First-principles data

Ti(CH3CH(CH3)O)4 adsorbed on Si-terminated C54-TiSi2(111) precovered with 2.8 CH3CH(CH3)O per nm² (1.82 nm² cell) was studied in rev-vdW-DF2 (remark: this method missed its lab check on clean surfaces; the surface itself rearranges; the search may have missed a lower arrangement of the layer), where its adsorption energy (negative if bound) equals -0.98 eV. SiHCl2 adsorbed on silicon-terminated RhSi(011) with the MnP structure (lattice axes b < a < c) and a precoverage of 10.1 F per nm² (in-plane cell area 1.58 nm²) was studied in rev-vdW-DF2 (remark: the surface itself rearranges; the layer rearranges into a lower form than its reference; the layer has a lower arrangement that the search missed; may include a further rebuilding of the surface), where its shortest bond from adsorbate Si to surface Rh equals 2.28 Å, its shortest bond from adsorbate H to surface Rh equals 1.66 Å, its shortest bond from adsorbate Cl to surface Rh equals 2.63 Å, its longest Cl-Si bond length within the adsorbate equals 2.15 Å and its Si-H bond length within the adsorbate equals 1.74 Å. An As dangling bond (backed by one Al, one Ga and one In) (charge +1; 1.1 Å into the In0.5Ga0.5As from the interface; nearest its centre are As at 0.0 Å, Al at 2.5 Å and Ga at 2.5 Å) in a stack of Al2O3/In0.5Ga0.5As(001) stack (As-terminated substrate) was studied in PBEsol on HSE06 geometries (remark: atoms' shifts narrowly missed their lab check; one small model of the interface; the alloy is an ordered stand-in), where its initial-state As 3d binding-energy shift caused by the defect (one atom 0.0 Å from the defect's centre) equals 0.73 eV, its initial-state Al 2p binding-energy shift caused by the defect (one atom 2.5 Å from the defect's centre) equals 0.32 eV, its initial-state Ga 2p binding-energy shift caused by the defect (one atom 2.5 Å from the defect's centre) equals 0.22 eV, its initial-state As 3d binding-energy shift caused by the defect (one atom 2.5 Å from the defect's centre) equals 1.10 eV, its initial-state In 3d binding-energy shift caused by the defect (one atom 2.7 Å from the defect's centre) equals 0.21 eV and its initial-state O 1s binding-energy shift caused by the defect (one atom 3.2 Å from the defect's centre) equals 0.25 eV. Within r2SCAN ΔSCF, an N atom (bonded to 3 Ta at 2.06 to 2.68 Å and 2 Hf at 2.10 to 2.15 Å; 0.8 Å from the defect's centre; 1.5 Å into the monoclinic HfO2(001) from the electrode's outer plane) at an O vacancy (1.9 Å into the monoclinic HfO2(001) from the electrode's outer plane) in a stack of metal-insulator-metal stack (monoclinic HfO2(001), TaN(001) electrodes) (remark: atoms' shifts narrowly missed their lab check; one small model of the interface; the stack has a lower, rebuilt form; atoms move off their sites) is found to have a core-level N 1s binding-energy shift (relative to the same atom without the defect) of -0.84 eV. Within LAK on r2SCAN geometries, a Ga atom (bonded to 4 O; 3.30 Å from the defect) at an O vacancy (charge +2; the missing O was bonded to 2 Ga and 2 Zn; nearest metals Ga at 1.7 Å, Zn at 2.1 Å, Ga at 2.5 Å, Zn at 2.7 Å and Ga at 3.1 Å) in low-density amorphous InGaZnO4 (4.75 g/cm³) (remark: such values missed their lab check; a learned potential made the glass; includes a lasting rearrangement of the glass) is found to have a quadrupole coupling C_Q of ⁷¹Ga of 26.2 MHz. The band of the Ir-C stretch of CH2 bonded to C and Ir (mixed with the skeletal bend at CH2 bonded to two C; one mode per cell) at the reacting site after the step Ru(EtCp)2 → C14H17Ru* + H* (Ru(EtCp)2 dissociates at a C-H bond of an ethyl's CH3) on Ir(111) (clean) (in-plane cell area of 1.0 nm²) was studied in r2SCAN+rVV10 (remark: such values missed their lab check in r2SCAN+rVV10; the product may have lower forms), where its harmonic wavenumber equals 477 cm-1 and its harmonic wavenumber with D in place of H equals 438 cm-1. An In atom (bonded to 4 O at 2.02 to 2.13 Å) in amorphous ternary oxide containing indium and zinc in a mole ratio of 1 to 3 (pristine, quenched model 6) was studied in r²SCAN (remark: such values missed their lab check, which had only other elements; a learned potential made the glass), where its quadrupole coupling C_Q of ¹¹⁵In equals 290 MHz and its field-gradient asymmetry η equals 0.83. the aqueous-phase hydrolysis of the Ti-O linkage by water in the Ti(OH)F2-OTi(OH)3 cluster representing TiO2 (extra explicit H2O: 3, medium: pure water, reaction: hydrolysis) was studied in r2SCAN-D4/SMD//B3LYP-D4 (remark: this method missed its lab check; the change with temperature is unreliable; the metal has fewer neighbors than in many solids, so may react far more easily than its film; the metal may hold too few waters; ωB97M-V's barriers on metals are below measured ones; forms with a further bridge, which can be much lower, were left out), where its log10 of the Eyring rate per bond in s⁻¹ (80 °C, in pure water) equals 6.2 and its log10 of the Eyring rate per bond in s⁻¹ (160 °C, in pure water) equals 7.2.